Within r2SCAN+U, W4MgO12 (space group P1, triclinic) is found to have an electron effective mass m* of 1.30 m_0.
Li7N2At (space group R3m, rhombohedral) was studied in DFT-r2SCAN, where its nitrogen 2p occupation number per atom equals 5.0, its occupied N 2p band center relative to the valence band maximum equals -0.63 eV, its astatine 6p occupation number per atom equals 5.5 and its occupied At 6p band center relative to the valence band maximum equals -3.34 eV.